DFT results

Formula; Symmetry; Theory; G [GPa]; Young's modulus E [GPa]
MnO4Ti; P4/m; r2SCAN+U; 47; 127
Ce3CmO8; Pm-3m; DFT (r2SCAN); 74; 197
Cu2Si2S5; Cmc21; r2SCAN+rVV10; 33; 84
BaGePt; P-6m2; DFT (r2SCAN); 18.9; 51.9
CsCl-type cobalt monosilicide; -; DFT (r2SCAN); 93; 243
AlSiSr; P-6m2; DFT (r2SCAN); 43; 102
InP2Y; P3m1; r2SCAN+rVV10; 29; 76
La4O12Ti3; P-3; DFT (r2SCAN); 65; 169
thallium(I) metavanadate (TlVO3); Pnma; DFT (r2SCAN); 8; 21
FeCo3B4; Pm; DFT (r2SCAN); 157; 399
CsBH4; F-43m; r2SCAN+rVV10; 7; 18
BeHgTe2; P42/m; r2SCAN+rVV10; 7; 17
Co3GeSi5; P3m1; DFT (r2SCAN); 71; 189
Zr6C5; C2/m; DFT (r2SCAN); 147; 352
Al4C9Ti12; C2/m; DFT (r2SCAN); 140; 336
Ir3O8; P21/c; DFT (r2SCAN); 84; 214